Relaxed structures from a DFT study of these cases:
- an As dangling bond (backed by one As, one Ga and one In) with added O near the interface of Al2O3 on As-terminated In0.5Ga0.5As(001)
- an As dangling bond (backed by one As, one Ga and one In) near the interface of Al2O3 on As-terminated In0.5Ga0.5As(001)

They can include metastable forms and reference structures, such as a clean host or a free molecule. Learned potentials proposed many of the starting structures, and made any amorphous part.

A periodic cell (Al58As56Ga24H3In24O82, net moment 1 μB), relaxed in r2SCAN:
247
Lattice="11.849 0 0 0 11.7451 0 -0.5169 -0.4714 31.2563" pbc="T T T"
As 0.957 0.74 0.242
As 7.953 2.084 0.23
As 4.146 4.696 0.197
As 8.141 7.729 0.261
As 10.662 4.818 0.386
H 5.251 5.722 0.393
As 0.677 6.489 0.463
As 3.508 9.361 0.636
As 9.628 9.693 0.631
In 5.832 8.712 1.545
In -0.025 2.755 1.567
Ga 2.685 11.468 1.607
Ga 8.548 0 1.727
In 5.748 2.937 1.674
Ga 2.636 5.706 1.884
Ga 9.036 5.924 1.858
In 11.725 8.595 1.868
As 4.149 1.293 3.017
As 10.112 1.369 3.107
As 7.42 4.4 3.115
As 4.218 7.174 3.165
As 7.297 10.158 3.208
As 1.451 4.104 3.296
As 1.43 10.113 3.299
As 10.178 7.269 3.51
Ga 8.726 2.809 4.574
In 5.704 11.646 4.637
Ga 2.89 2.709 4.669
In 5.75 5.707 4.684
Ga 2.853 8.618 4.663
In 11.623 11.598 4.659
In 11.76 5.629 4.776
Ga 8.697 8.732 4.764
As 1.472 1.264 6.119
As 7.376 1.331 6.086
As 4.184 10.118 6.136
As 4.222 4.176 6.164
As 10.074 4.197 6.157
As 1.517 7.151 6.166
As 7.339 7.197 6.161
As 10.094 10.149 6.208
In -0.12 2.743 7.591
In 5.819 2.741 7.644
Ga 2.855 5.666 7.605
Ga 8.729 5.716 7.595
In -0.117 8.62 7.609
In 5.777 8.671 7.644
Ga 2.819 11.551 7.608
Ga 8.727 11.625 7.604
As 4.21 1.251 9.092
As 10.126 1.291 9.073
As 1.478 4.215 9.07
As 7.394 4.249 9.098
As 4.204 7.134 9.076
As 10.117 7.153 9.078
As 1.485 10.081 9.093
As 7.401 10.139 9.093
Ga 2.846 2.738 10.521
Ga 8.782 2.773 10.52
In -0.155 5.646 10.54
Ga 2.852 8.584 10.54
Ga 8.777 8.659 10.543
In -0.127 11.553 10.533
In 5.778 5.691 10.582
In 5.819 11.568 10.606
As 1.463 1.297 11.989
As 7.443 1.344 12.031
As 4.203 4.164 12.038
As 1.44 7.128 11.984
As 7.409 7.173 11.999
As 4.269 9.999 12.018
As 10.156 10.111 12.043
As 10.153 4.14 12.05
Ga 2.866 11.525 13.327
Ga 2.759 5.62 13.424
Ga 8.759 5.661 13.403
Ga 8.842 -0.082 13.492
In -0.105 8.6 13.499
In -0.126 2.658 13.587
In 5.87 2.781 13.56
In 5.904 8.614 13.598
As 4.231 1.163 14.819
As 4.173 7.015 14.841
As 10.068 7.101 14.885
As 1.547 10.13 14.856
As 1.419 4.199 15.027
As 7.45 4.327 15.029
As 7.574 10.205 14.955
As 10.195 1.229 15.2
Ga 3.039 8.705 16.201
Ga 2.895 2.625 16.262
Ga 8.938 8.68 16.44
In 5.776 11.496 16.398
Ga 8.775 2.868 16.539
In 5.677 5.647 16.505
In 11.562 5.668 16.464
In -0.083 11.253 16.622
As 1.187 7.583 17.538
As 6.677 7.921 17.513
As 1.827 0.93 17.751
As 4.449 3.651 17.786
As 4.757 9.517 17.805
H 8.406 0.358 17.878
As 7.309 1.401 17.851
As 10.957 9.187 18.129
As 9.999 4.471 18.254
Al 2.871 5.054 18.816
O 2.18 6.747 18.857
O 1.394 4.535 19.715
O 9.617 11.426 19.714
O 6.849 5.951 19.823
O -0.037 1.876 19.94
Al -0.124 3.669 19.859
Al 6.899 7.897 19.935
Al 8.602 5.744 19.962
O 4.582 0.464 20.195
Al 1.546 1.026 20.217
O 6.893 9.681 20.161
Al 7.402 1.819 20.329
O 3.788 5.376 20.397
O 8.75 7.522 20.396
Al 10.362 1.003 20.488
O 9.127 2.321 20.486
Al 8.306 10.689 20.527
O 6.012 2.902 20.647
Al 4.378 2.09 20.659
Al 5.614 10.918 20.659
O 2.607 2.269 20.913
Al 5.422 5.829 20.856
Al 2.054 5.974 20.915
O 7.133 0.2 21.009
O 5.456 7.597 21.114
O 1.065 -0.245 21.26
O 2.592 7.59 21.525
O 11.129 3.841 21.568
O 8.717 4.981 21.58
O 0.329 6.424 21.578
Al 9.821 8.259 21.676
O -0.358 8.882 21.938
O 9.088 9.882 21.89
Al 9.317 3.34 21.967
Al 4.117 8.366 22.038
O 4.673 10.116 22.004
O 10.464 0.744 22.272
Al 6.104 3.402 22.416
O 1.982 4.791 22.378
O 6.202 5.198 22.382
Al 0.585 10.374 22.439
O 7.712 2.553 22.512
O 4.39 2.758 22.476
Al 2.615 3.165 22.543
Al 1.041 7.834 22.479
Al 0.203 4.986 22.58
Al 7.889 5.932 22.903
O 9.241 7.186 22.988
O 1.841 9.404 23.157
Al 9.683 10.867 23.238
Al 11.346 1.871 23.344
O 1.151 2.509 23.314
O 9.995 2.988 23.646
Al 4.737 11.027 23.586
O 5.829 0.79 23.722
O 4.099 7.771 23.747
O 11.353 10.784 23.86
O 8.409 0.064 23.984
Al 7.412 1.536 23.966
O 3.472 0.562 24.097
O 1.226 7.22 24.15
O 7.068 7.089 24.24
O 6.129 3.178 24.276
O 11.42 5.138 24.27
Al 4.572 2.01 24.378
O 8.287 4.88 24.353
O 6.084 10.052 24.365
O 9.003 9.478 24.532
O 3.183 3.337 24.608
Al 8.775 7.75 24.624
Al 2.556 8.554 24.601
Al 5.381 7.212 24.8
Al 9.924 4.306 24.852
O 3.722 10.012 24.863
O -0.085 1.476 25.043
Al 7.661 10.498 24.956
Al 6.67 4.65 25.092
Al 1.509 2.484 25.166
O 5.115 5.499 25.262
Al -0.157 -0.222 25.421
Al 0.836 5.929 25.366
Al 2.971 -0.244 25.66
O 7.868 1.694 25.776
Al 3.606 4.632 25.791
O 2.527 5.951 25.975
O 9.553 6.996 25.952
Al 5.267 9.889 25.988
O 1.319 10.796 25.97
O 4.907 2.02 26.226
O 0.974 3.839 26.182
O 2.405 1.37 26.259
O 5.305 8.127 26.324
O 9.843 3.482 26.412
O 2.209 8.482 26.353
O 10.274 0.052 26.482
Al 9.499 1.691 26.567
O 7.062 10.305 26.595
Al 6.527 2.347 26.737
O 6.813 4.11 26.738
O 0.301 6.667 26.928
O 4.373 11.17 26.874
Al 10.609 7.546 27.21
O 11.129 9.254 27.265
O 3.48 3.878 27.449
Al 1.115 9.592 27.362
Al 3.479 2.061 27.506
Al 2.151 7.016 27.479
Al 1.108 3.705 27.947
Al 10.582 10.826 27.983
Al 5.205 7.651 28.056
O 9.352 1.964 28.341
Al 9.682 3.736 28.261
Al 6.75 4.862 28.331
O 3.831 6.567 28.285
Al 7.638 10.058 28.26
O 6.866 2.043 28.408
O 6.581 6.596 28.415
O 8.332 8.505 28.399
O 0.414 11.148 28.394
O 1.803 2.157 28.587
O 11.343 4.144 28.633
Al 4.715 11.253 28.637
O 8.459 4.933 28.743
O 1.691 5.308 28.711
O 1.744 8.465 28.683
O 9.012 11.14 28.719
O 10.32 6.796 28.817
O 4.686 9.197 28.773
O 4.415 1.372 28.889
Al 3.61 4.916 28.97
O 6.506 11.217 29.016
Al 8.423 6.886 29.073
Al 7.98 0.842 29.185
O 5.413 4.122 29.201
O 2.939 11.059 29.175
Al 1.518 0.487 29.335
Al -0.087 5.774 29.292
Al 3.045 9.297 29.583
Al 5.642 2.379 29.683
H 9.531 9.415 30.456

A periodic cell (Al58As56Ga24H3In24O82, net moment 1 μB), relaxed in r2SCAN:
247
Lattice="11.849 0 0 0 11.7451 0 -0.5169 -0.4714 31.2563" pbc="T T T"
As 0.931 0.741 0.217
As 7.941 2.068 0.233
As 4.137 4.713 0.203
As 8.114 7.741 0.251
As 10.649 4.841 0.4
H 5.246 5.736 0.396
As 0.672 6.506 0.493
As 3.466 9.357 0.634
As 9.597 9.702 0.637
In 11.802 2.76 1.56
In 5.788 8.722 1.557
Ga 2.647 11.473 1.602
Ga 8.518 0.008 1.745
In 5.719 2.946 1.683
Ga 2.622 5.719 1.903
Ga 9.002 5.945 1.857
In 11.69 8.616 1.883
As 4.101 1.312 3.013
As 10.08 1.393 3.108
As 7.384 4.423 3.112
As 4.179 7.197 3.186
As 7.246 10.18 3.209
As 1.412 4.122 3.298
As 1.391 10.14 3.305
As 10.131 7.293 3.513
Ga 8.686 2.839 4.578
In 5.65 11.673 4.642
Ga 2.843 2.732 4.676
In 5.711 5.724 4.695
Ga 2.802 8.647 4.68
In 11.583 11.63 4.67
In 11.713 5.652 4.777
Ga 8.645 8.761 4.766
As 1.415 1.306 6.13
As 7.314 1.374 6.082
As 4.119 10.164 6.147
As 4.16 4.213 6.166
As 10.015 4.24 6.162
As 1.444 7.194 6.172
As 7.278 7.241 6.164
As 10.027 10.194 6.202
Ga 8.66 -0.074 7.604
In 11.669 2.79 7.602
Ga 2.782 5.707 7.606
Ga 8.664 5.766 7.602
In 11.653 8.673 7.615
Ga 2.753 11.601 7.628
In 5.754 2.782 7.651
In 5.709 8.714 7.652
As 4.13 1.32 9.109
As 10.05 1.346 9.07
As 1.401 4.274 9.081
As 7.313 4.309 9.096
As 4.109 7.193 9.067
As 10.03 7.22 9.085
As 1.389 10.149 9.098
As 7.322 10.2 9.093
Ga 8.709 2.837 10.511
In 11.616 5.724 10.542
Ga 2.739 8.636 10.535
In 5.741 -0.115 10.612
In 11.648 -0.105 10.558
Ga 2.767 2.812 10.555
In 5.676 5.75 10.572
Ga 8.679 8.723 10.557
As 1.373 1.395 12.028
As 7.359 1.429 12.016
As 10.059 4.23 12.034
As 1.347 7.19 12.01
As 7.272 7.247 11.996
As 4.139 10.073 11.978
As 10.079 10.175 12.041
As 4.104 4.268 12.073
Ga 2.764 -0.169 13.345
Ga 8.623 5.721 13.374
Ga 8.77 0.001 13.457
Ga 2.661 5.712 13.505
In -0.202 8.669 13.527
In -0.174 2.85 13.611
In 5.78 2.86 13.556
In 5.687 8.649 13.569
As 4.112 1.278 14.79
As 9.919 7.154 14.841
As 7.339 10.324 14.813
As 1.444 10.191 14.883
As 7.313 4.436 15.047
As 3.977 7.161 14.97
As 10.119 1.377 15.127
As 1.353 4.332 15.172
Ga 8.56 8.73 16.192
In 5.645 -0.128 16.365
Ga 2.774 2.594 16.404
Ga 2.907 8.902 16.436
Ga 8.712 2.97 16.468
In 11.493 5.909 16.524
In -0.015 -0.117 16.564
In 5.496 5.73 16.55
As 6.578 7.962 17.53
As 10.503 9.539 17.554
H 8.454 0.35 17.735
As 4.578 3.532 17.743
As 2.161 0.632 17.785
As 7.352 1.395 17.751
O 1.875 8.415 17.9
As 4.797 9.677 17.896
As 9.983 4.497 18.233
As 0.256 7.853 18.276
Al 3.019 3.954 19.433
O 1.412 4.66 19.738
Al -0.161 3.741 19.846
O 6.899 5.893 19.826
O 9.679 11.433 19.753
Al 6.955 7.825 19.922
O 0.008 1.954 19.955
Al 8.655 5.688 19.967
Al 1.589 1.064 20.086
Al 7.468 1.746 20.178
O 6.981 9.584 20.201
O 4.518 0.353 20.316
O 8.818 7.469 20.382
Al 10.426 1.022 20.495
O 9.148 2.301 20.511
Al 8.356 10.653 20.513
Al 5.62 10.789 20.545
O 3.829 5.161 20.553
O 2.759 2.503 20.651
O 6.102 2.794 20.702
Al 4.507 1.958 20.777
O 7.135 0.153 20.887
Al 5.484 5.74 20.869
Al 2.13 5.847 21.024
O 5.47 7.505 21.079
O 1.154 -0.114 21.282
O 2.644 7.513 21.408
O 11.154 3.859 21.575
O 8.751 4.94 21.598
O 0.388 6.388 21.605
Al 9.871 8.228 21.662
O -0.293 8.897 21.853
O 9.14 9.85 21.886
Al 9.353 3.304 22.003
Al 4.155 8.312 21.996
O 4.749 10.027 21.984
O 10.515 0.729 22.278
O 6.252 5.123 22.399
Al 1.094 7.852 22.382
Al 0.671 10.403 22.369
O 4.426 2.655 22.501
Al 6.194 3.324 22.458
O 1.996 4.762 22.486
O 7.808 2.538 22.632
Al 0.195 4.979 22.62
Al 2.723 3.201 22.738
Al 7.938 5.883 22.916
O 9.299 7.147 22.983
O 1.952 9.397 23.027
Al 9.755 10.832 23.218
Al 11.426 1.833 23.335
O 1.251 2.418 23.301
Al 4.812 10.967 23.548
O 5.907 0.738 23.73
O 10.115 2.991 23.667
O 4.119 7.712 23.706
O 11.429 10.724 23.821
O 8.488 0.01 24.002
Al 7.49 1.469 24.006
O 3.549 0.506 24.1
O 1.247 7.297 24.085
O 7.105 7.047 24.222
O 6.133 3.142 24.307
O -0.391 5.16 24.31
Al 4.65 1.931 24.422
O 8.326 4.841 24.379
O 6.15 9.996 24.351
O 9.075 9.424 24.529
O 3.234 3.291 24.609
Al 8.823 7.702 24.619
Al 2.599 8.56 24.552
Al 5.408 7.175 24.773
O 3.785 9.961 24.834
Al 9.972 4.284 24.894
Al 7.729 10.434 24.948
O -0.019 1.392 25.015
Al 6.693 4.618 25.104
Al 1.538 2.382 25.204
O 5.129 5.47 25.259
Al 0.833 6.074 25.31
Al -0.115 -0.297 25.4
Al 3.038 -0.307 25.656
O 7.913 1.651 25.8
Al 3.617 4.605 25.8
O 2.492 5.889 25.931
O 1.374 10.729 25.931
O 9.587 6.947 25.952
Al 5.332 9.839 25.972
O 4.954 1.956 26.249
O 0.991 3.675 26.234
O 2.473 1.291 26.271
O 5.343 8.081 26.305
O 2.258 8.426 26.315
O 9.873 3.443 26.442
O 10.33 0.021 26.478
Al 9.542 1.651 26.595
O 7.121 10.246 26.584
O 6.831 4.078 26.75
Al 6.569 2.313 26.755
O 0.316 6.693 26.898
O 4.428 11.097 26.868
Al 10.605 7.531 27.234
O 11.162 9.231 27.256
Al 1.157 9.54 27.334
O 3.53 3.842 27.442
Al 3.514 2.022 27.525
Al 2.163 6.968 27.466
Al 1.112 3.643 27.972
Al 5.221 7.606 28.039
Al 10.637 10.802 27.985
O 3.85 6.511 28.24
Al 7.701 10.004 28.248
Al 9.704 3.693 28.296
Al 6.768 4.831 28.344
O 9.391 1.917 28.366
O 6.911 2.005 28.421
O 6.603 6.567 28.417
O 8.418 8.45 28.36
O 0.478 11.111 28.369
O 1.864 2.117 28.607
Al 4.762 11.202 28.634
O 11.363 4.09 28.681
O 1.697 5.276 28.695
O 1.787 8.427 28.655
O 9.06 11.099 28.714
O 8.476 4.898 28.756
O 10.356 6.743 28.828
O 4.714 9.143 28.777
O 4.465 1.323 28.89
Al 3.63 4.876 28.968
O 6.557 11.156 29.004
Al 8.453 6.846 29.088
Al 8.011 0.791 29.202
O 5.435 4.082 29.214
O 2.985 11.024 29.174
Al 1.563 0.446 29.341
Al -0.072 5.719 29.344
Al 3.07 9.261 29.579
Al 5.68 2.338 29.693
H 9.506 9.436 30.465

A periodic cell (Al58As56Ga24H3In24O82, charge +1), relaxed in r2SCAN:
247
Lattice="11.849 0 0 0 11.7451 0 -0.5169 -0.4714 31.2563" pbc="T T T"
As 0.924 0.735 0.221
As 7.944 2.066 0.244
As 4.138 4.717 0.214
As 8.113 7.744 0.255
As 10.649 4.848 0.408
H 5.246 5.742 0.404
As 0.674 6.511 0.502
As 3.466 9.361 0.641
As 9.594 9.704 0.641
In 11.802 2.761 1.557
In 5.792 8.73 1.552
Ga 2.646 11.478 1.604
Ga 8.517 0.009 1.748
In 5.718 2.949 1.683
Ga 2.62 5.724 1.908
Ga 9.001 5.951 1.862
In 11.689 8.622 1.882
As 4.098 1.317 3.014
As 10.078 1.399 3.108
As 7.382 4.427 3.112
As 4.176 7.207 3.186
As 7.244 10.184 3.212
As 1.409 4.124 3.299
As 1.389 10.145 3.306
As 10.13 7.301 3.515
In 5.648 -0.066 4.638
Ga 8.684 2.845 4.572
Ga 2.841 2.738 4.673
In 5.709 5.732 4.687
Ga 2.801 8.655 4.677
In 11.581 11.637 4.663
In 11.711 5.657 4.771
Ga 8.644 8.768 4.763
As 1.413 1.312 6.126
As 7.312 1.381 6.08
As 4.116 10.173 6.146
As 4.157 4.223 6.163
As 10.011 4.247 6.16
As 1.441 7.2 6.169
As 7.275 7.246 6.159
As 10.024 10.205 6.199
Ga 8.657 -0.064 7.596
In 5.753 2.792 7.639
In 11.666 2.794 7.588
Ga 2.78 5.716 7.596
Ga 8.659 5.772 7.591
In 5.707 8.722 7.638
In 11.652 8.685 7.6
Ga 2.751 11.61 7.62
As 4.127 1.333 9.103
As 10.048 1.356 9.066
As 1.399 4.279 9.07
As 7.311 4.316 9.092
As 4.108 7.204 9.061
As 10.025 7.233 9.071
As 1.386 10.158 9.092
As 7.316 10.207 9.086
In 11.645 -0.097 10.545
Ga 2.766 2.825 10.54
Ga 8.707 2.846 10.5
In 11.611 5.734 10.511
Ga 2.739 8.649 10.518
Ga 8.674 8.73 10.537
In 5.74 -0.099 10.595
In 5.673 5.758 10.557
As 1.371 1.407 12.019
As 7.361 1.433 12.009
As 10.052 4.255 12.017
As 1.345 7.192 11.986
As 7.267 7.26 11.986
As 4.133 10.088 11.97
As 10.074 10.179 12.029
As 4.103 4.277 12.065
Ga 2.771 -0.142 13.329
Ga 8.768 -0.001 13.44
Ga 8.619 5.739 13.36
In 5.786 2.872 13.536
Ga 2.667 5.736 13.478
In -0.196 8.674 13.49
In -0.183 2.873 13.574
In 5.691 8.673 13.551
As 4.126 1.286 14.778
As 9.91 7.185 14.832
As 7.342 10.339 14.823
As 3.98 7.18 14.946
As 1.445 10.188 14.86
As 7.313 4.448 15.036
As 10.105 1.41 15.099
As 1.375 4.327 15.159
Ga 8.51 8.726 16.219
In 5.633 -0.126 16.371
Ga 2.809 2.591 16.404
In 11.379 5.739 16.435
Ga 2.911 8.909 16.41
In 0.038 0.006 16.491
Ga 8.671 2.955 16.459
In 5.484 5.734 16.521
As 10.573 9.623 17.424
As 6.546 7.958 17.543
H 8.451 0.355 17.748
As 4.598 3.556 17.726
As 2.199 0.613 17.772
As 7.338 1.391 17.775
O 1.815 8.285 17.811
As 4.765 9.676 17.894
As 0.146 7.904 18.091
As 9.973 4.457 18.261
Al 3.038 3.951 19.425
O 1.427 4.659 19.73
O 9.706 11.404 19.738
O 6.906 5.9 19.829
O 0.02 1.942 19.936
Al -0.134 3.73 19.857
Al 6.954 7.829 19.932
Al 8.658 5.697 19.981
Al 1.602 1.055 20.071
Al 7.469 1.752 20.213
O 6.988 9.593 20.192
O 4.543 0.341 20.316
O 8.829 7.478 20.375
Al 10.441 1.006 20.488
O 9.162 2.289 20.508
Al 8.374 10.651 20.516
O 2.777 2.479 20.574
O 3.841 5.156 20.55
Al 5.649 10.796 20.593
O 6.086 2.786 20.711
Al 4.497 1.94 20.801
O 7.163 0.151 20.912
Al 5.49 5.742 20.874
Al 2.146 5.84 21.024
O 5.475 7.509 21.082
O 1.163 -0.126 21.264
O 2.654 7.51 21.4
O 11.168 3.853 21.574
O 8.761 4.937 21.6
O 0.398 6.385 21.587
Al 9.877 8.225 21.672
O -0.282 8.89 21.834
O 9.149 9.847 21.888
Al 9.361 3.297 22.004
Al 4.158 8.312 22.007
O 4.763 10.024 22.002
O 10.53 0.725 22.272
O 6.256 5.12 22.397
Al 1.105 7.848 22.377
Al 0.679 10.4 22.364
O 4.404 2.659 22.507
Al 6.186 3.323 22.465
O 2.002 4.767 22.492
O 7.806 2.533 22.618
Al 0.197 4.986 22.62
Al 2.733 3.232 22.827
Al 7.94 5.876 22.926
O 9.301 7.142 22.984
O 1.962 9.392 23.021
Al 9.758 10.823 23.228
Al 11.432 1.828 23.341
O 1.258 2.421 23.32
Al 4.815 10.964 23.569
O 5.909 0.742 23.72
O 10.118 2.986 23.666
O 4.123 7.704 23.71
O 11.436 10.713 23.817
O 8.493 0.01 24.002
Al 7.493 1.468 24.005
O 3.556 0.502 24.118
O 1.248 7.294 24.078
O 7.108 7.044 24.222
O 6.133 3.139 24.306
O -0.388 5.157 24.309
Al 4.658 1.921 24.444
O 8.327 4.831 24.383
O 6.157 10.004 24.366
O 9.079 9.424 24.528
O 3.242 3.293 24.639
Al 8.824 7.701 24.624
Al 2.601 8.557 24.559
Al 5.412 7.17 24.781
O 3.789 9.953 24.842
Al 9.977 4.279 24.9
O -0.02 1.374 25.016
Al 7.738 10.438 24.963
Al 6.697 4.608 25.118
Al 1.526 2.364 25.234
O 5.135 5.465 25.27
Al 0.829 6.082 25.313
Al -0.117 -0.315 25.404
Al 3.041 -0.317 25.672
O 7.912 1.645 25.801
Al 3.624 4.608 25.828
O 2.484 5.879 25.934
O 1.377 10.718 25.932
O 9.589 6.94 25.952
Al 5.341 9.833 25.987
O 2.477 1.28 26.287
O 4.96 1.949 26.261
O 0.981 3.658 26.253
O 5.349 8.075 26.312
O 2.257 8.415 26.317
O 9.874 3.434 26.445
O 10.327 0.01 26.479
Al 9.542 1.642 26.601
O 7.131 10.239 26.596
Al 6.574 2.302 26.77
O 6.833 4.066 26.761
O 0.311 6.693 26.898
O 4.434 11.09 26.878
Al 10.599 7.527 27.242
O 11.162 9.226 27.257
Al 1.157 9.53 27.339
Al 3.514 2.015 27.544
O 3.53 3.835 27.458
Al 2.158 6.957 27.475
Al 1.11 3.636 27.99
Al 5.221 7.597 28.047
Al 10.639 10.795 27.992
O 3.851 6.501 28.24
Al 9.704 3.685 28.301
Al 7.708 9.993 28.26
O 9.393 1.908 28.37
O 6.915 1.994 28.433
Al 6.769 4.823 28.356
O 6.605 6.56 28.425
O 8.429 8.439 28.358
O 0.48 11.106 28.371
O 1.867 2.111 28.621
Al 4.766 11.192 28.647
O 11.361 4.081 28.696
O 1.693 5.274 28.702
O 1.787 8.419 28.659
O 9.065 11.09 28.725
O 8.478 4.889 28.763
O 10.356 6.735 28.834
O 4.714 9.133 28.784
O 4.469 1.313 28.902
Al 3.631 4.872 28.983
O 6.562 11.144 29.016
Al 8.455 6.837 29.094
Al 8.015 0.78 29.214
O 5.437 4.073 29.225
O 2.986 11.016 29.179
Al 1.563 0.437 29.348
Al -0.077 5.711 29.358
Al 3.069 9.254 29.584
Al 5.684 2.33 29.704
H 9.503 9.438 30.469

A periodic cell (Al58As56Ga24H3In24O82, charge -1), relaxed in r2SCAN:
247
Lattice="11.849 0 0 0 11.7451 0 -0.5169 -0.4714 31.2563" pbc="T T T"
As 0.936 0.735 0.209
As 7.944 2.068 0.227
As 4.136 4.703 0.191
As 8.112 7.732 0.245
As 10.635 4.81 0.39
H 5.242 5.725 0.404
As 0.657 6.481 0.483
As 3.463 9.342 0.624
As 9.595 9.691 0.636
In 11.795 2.739 1.566
In 5.78 8.707 1.561
Ga 2.64 11.454 1.602
Ga 8.516 -0.006 1.743
In 5.713 2.928 1.679
Ga 8.995 5.922 1.849
Ga 2.614 5.697 1.893
In 11.683 8.59 1.883
As 4.097 1.289 3.01
As 10.075 1.369 3.113
As 7.377 4.403 3.111
As 4.171 7.172 3.183
As 7.245 10.162 3.207
As 1.409 4.101 3.296
As 1.383 10.117 3.303
As 10.123 7.266 3.509
Ga 8.677 2.814 4.583
In 5.643 11.648 4.646
Ga 2.836 2.706 4.679
In 5.701 5.698 4.7
Ga 2.794 8.621 4.683
In 11.574 11.598 4.68
In 11.706 5.626 4.781
Ga 8.638 8.732 4.77
As 1.409 1.277 6.131
As 7.308 1.345 6.084
As 4.114 10.133 6.146
As 4.154 4.18 6.17
As 10.01 4.211 6.164
As 1.438 7.165 6.174
As 7.271 7.212 6.167
As 10.02 10.158 6.209
Ga 8.648 -0.11 7.615
In 11.66 2.756 7.613
Ga 2.773 5.674 7.615
Ga 8.657 5.733 7.613
In 11.645 8.632 7.633
Ga 2.745 11.565 7.635
In 5.745 2.746 7.664
In 5.701 8.682 7.662
As 4.124 1.275 9.115
As 10.041 1.307 9.072
As 1.393 4.239 9.087
As 7.308 4.273 9.101
As 4.105 7.155 9.071
As 10.023 7.177 9.1
As 1.386 10.109 9.102
As 7.31 10.166 9.103
Ga 8.699 2.794 10.525
In 11.635 -0.153 10.566
Ga 2.757 2.768 10.563
In 5.672 5.713 10.587
In 11.605 5.675 10.573
Ga 2.735 8.593 10.552
Ga 8.67 8.689 10.577
In 5.723 11.583 10.643
As 1.361 1.346 12.026
As 7.346 1.389 12.027
As 1.345 7.146 12.017
As 7.268 7.205 12.008
As 4.125 10.023 12.009
As 4.1 4.22 12.07
As 10.053 4.165 12.055
As 10.068 10.139 12.052
Ga 8.625 5.676 13.391
Ga 2.728 11.526 13.373
Ga 8.758 -0.03 13.488
Ga 2.653 5.65 13.515
In -0.209 8.622 13.54
In -0.19 2.76 13.645
In 5.765 2.814 13.577
In 5.689 8.598 13.606
As 4.094 1.228 14.803
As 9.923 7.105 14.837
As 7.36 10.258 14.83
As 1.395 10.164 14.913
As 3.966 7.096 14.981
As 7.305 4.392 15.056
As 10.13 1.283 15.18
As 1.341 4.264 15.16
Ga 8.694 8.739 16.234
In 5.646 -0.185 16.357
Ga 2.726 2.517 16.421
Ga 2.894 8.868 16.421
Ga 8.724 2.929 16.467
In 11.551 5.922 16.513
In 5.503 5.696 16.585
In -0.149 11.371 16.728
As 6.6 7.941 17.499
H 8.419 0.317 17.705
As 7.33 1.372 17.738
As 2.082 0.572 17.789
As 4.542 3.477 17.758
O 1.854 8.471 17.893
As 10.325 9.431 17.95
As 4.787 9.627 17.881
As 9.973 4.516 18.213
As 0.306 7.742 18.316
Al 3.006 3.976 19.435
O 9.624 -0.135 19.739
O 1.407 4.687 19.746
Al -0.178 3.795 19.844
O 6.881 5.886 19.813
Al 6.952 7.838 19.893
O 0.019 2.014 19.972
Al 8.637 5.688 19.953
Al 1.58 1.087 20.082
Al 7.498 1.741 20.159
O 6.979 9.601 20.174
O 4.534 0.373 20.315
O 8.782 7.461 20.401
Al 8.384 10.663 20.429
Al 10.421 1.126 20.508
O 9.139 2.387 20.524
O 3.825 5.188 20.544
Al 5.645 10.817 20.552
Al 4.527 1.993 20.726
O 2.756 2.526 20.669
O 6.138 2.803 20.697
O 7.152 0.156 20.889
Al 5.481 5.76 20.866
Al 2.123 5.882 21.014
O 5.476 7.523 21.076
O 1.148 -0.072 21.298
O 2.649 7.542 21.413
O 11.152 3.896 21.589
O 8.744 4.974 21.602
O 0.392 6.415 21.621
Al 9.874 8.257 21.627
O -0.285 8.922 21.846
O 9.166 9.895 21.834
Al 9.347 3.353 22.022
Al 4.166 8.336 21.985
O 4.758 10.05 21.982
O 10.507 0.788 22.282
Al 6.205 3.344 22.445
O 6.249 5.147 22.402
Al 1.098 7.88 22.38
Al 0.673 10.426 22.36
O 4.441 2.679 22.482
O 2.007 4.786 22.481
Al 0.208 5.004 22.628
O 7.819 2.573 22.659
Al 2.728 3.211 22.684
Al 7.939 5.929 22.901
O 9.313 7.181 22.972
O 1.954 9.429 23.029
Al 9.758 10.895 23.164
Al 11.431 1.88 23.334
O 1.258 2.451 23.295
Al 4.817 10.996 23.538
O 5.911 0.762 23.736
O 10.122 3.034 23.683
O 4.126 7.743 23.702
O 11.422 10.762 23.8
O 8.493 0.036 23.995
Al 7.493 1.49 24.006
O 3.551 0.534 24.091
O 1.257 7.33 24.089
O 7.113 7.088 24.211
O 6.128 3.169 24.306
O -0.379 5.193 24.319
O 6.156 10.021 24.343
Al 4.652 1.963 24.406
O 8.329 4.885 24.377
Al 2.608 8.591 24.543
O 9.084 9.449 24.511
O 3.242 3.313 24.598
Al 8.841 7.731 24.602
Al 5.418 7.208 24.763
O 3.792 9.991 24.829
Al 9.974 4.331 24.899
Al 7.741 10.452 24.929
O -0.011 1.425 25.01
Al 6.695 4.646 25.088
Al 1.556 2.412 25.189
O 5.135 5.504 25.255
Al 0.843 6.108 25.308
Al -0.114 -0.267 25.377
Al 3.041 -0.28 25.644
O 7.923 1.678 25.797
Al 3.624 4.628 25.784
O 2.501 5.915 25.931
O 9.6 6.973 25.943
O 1.373 10.754 25.916
Al 5.341 9.869 25.961
O 4.961 1.975 26.243
O 1.006 3.696 26.232
O 2.478 1.315 26.267
O 5.35 8.111 26.3
O 2.271 8.456 26.31
O 9.877 3.479 26.444
O 10.341 0.051 26.471
Al 9.555 1.683 26.582
O 7.134 10.272 26.57
Al 6.575 2.341 26.743
O 6.834 4.106 26.738
O 0.327 6.72 26.902
O 4.431 11.119 26.864
Al 10.612 7.557 27.228
O 11.17 9.257 27.253
Al 1.165 9.567 27.323
O 3.541 3.866 27.432
Al 3.527 2.045 27.513
Al 2.177 6.998 27.458
Al 1.124 3.662 27.966
Al 5.23 7.633 28.03
Al 10.65 10.832 27.974
O 3.859 6.538 28.239
Al 7.713 10.029 28.232
Al 9.712 3.717 28.294
Al 6.775 4.855 28.331
O 9.402 1.939 28.358
O 6.92 2.035 28.412
O 6.611 6.591 28.405
O 8.423 8.472 28.357
O 0.492 11.137 28.361
O 1.875 2.139 28.607
O 1.795 8.455 28.648
Al 4.771 11.225 28.627
O -0.475 4.113 28.674
O 8.482 4.922 28.748
O 1.71 5.296 28.691
O 9.072 11.12 28.706
O 10.362 6.766 28.821
O 4.725 9.166 28.777
O 4.475 1.346 28.882
Al 3.639 4.898 28.958
O 6.568 11.181 28.989
Al 8.458 6.866 29.079
Al 8.02 0.814 29.188
O 5.445 4.109 29.209
O 2.999 11.047 29.181
Al 1.575 0.467 29.337
Al -0.057 5.745 29.324
Al 3.08 9.282 29.576
Al 5.689 2.362 29.685
H 9.505 9.429 30.465
